Computed values

Within MACE-MPA-0 (machine-learned potential), LaPd3Ni2 (P6/mmm) (remark: without LO-TO splitting) is found to have a highest zone-center phonon of 253 cm⁻¹.
Nb4PbC2 (R-3m) (on the lattice of Nb4GaC2) was studied in DFT (PBEsol), where its density of states within about 0.2 eV of the Fermi level equals 0.594 states/eV per atom.
A sheet of Sb4SSeTe4 (-2% uniaxial strain along a shortest lattice vector) was studied in revTPSS (remark: doubtful), where its electron affinity equals 4.08 eV.
Within SevenNet-l3i5 (machine-learned potential), CoIrSi (P63/mmc) is found to have a shear modulus (Hill average) of 70.20 GPa, a Young's modulus (Hill average) of 194.4 GPa, an elastic constant C11 of 349.0 GPa, an elastic constant C12 of 256.9 GPa, an elastic constant C13 of 214.6 GPa and an elastic constant C33 of 457.7 GPa.
C2H9N5S7 (P-1) was studied in rev-vdW-DF2, where its hole mass (harmonic mean over directions) equals 2.783 m_e.
Within PBEsol+D3(BJ), Cd4S2SeTe (P-4m2) is found to have an electron effective mass of 0.06 electron masses.
Within MACE-MPA-0 (machine-learned potential), Sc2MnNi2 (Immm) (remark: not the ground state) is found to have a lowest optical phonon at the zone centre (negative if imaginary) of 128.1 cm⁻¹.
MoSi2-type Cr2Al (at 6 GPa) was studied in DFT (PBEsol), where its volume equals 11.9 Å³ per atom.
Ru8Si (I4/mmm) was studied in HSEsol, where its density of states within about 0.2 eV of the Fermi level equals 0.605 states/eV per atom.
BaNiSe2O8 (R-3) was studied in PBE0, where its largest spin moment on one atom equals 1.754 μB.
Within r2SCAN meta-GGA, Pd5Ag2Cu2Sn3 (Imm2) (+1.2% uniaxial strain along [001]) is found to have a longest distance from Ag to its first shell of neighbours of 3.194 Å and a mean transverse strain of -0.480 %.
Within MN15, LaAlS3 (R-3c) (+1.5% uniaxial strain along [1-100]) (remark: doubtful: the cells may differ in a second way, such as a distortion that only some of them made, so their differences needn't come from the stated change) is found to have a calculated band gap of 4.09 eV.